First-principles data

| Compound | Case | Functional | Remark | Increase in s-electron count within the atomic sphere relative to the same atom without the defect |
|---|---|---|---|---|
| low-density amorphous InGaZnO4 (4.75 g/cm³) | In atom (with a share of the trapped electrons; neighbours O at 2.12, 2.15, 2.18 and 2.32 Å; nearest metal Ga at 2.81 Å; 1.89 Å from the defect) at an O vacancy (charge 0; the missing O was bonded to 1 In and 2 Ga; nearest metals Ga at 1.5 Å, In at 1.9 Å, Ga at 2.7 Å, Zn at 3.2 Å and Zn at 3.3 Å) | r2SCAN | a learned potential made the glass | 0.08 |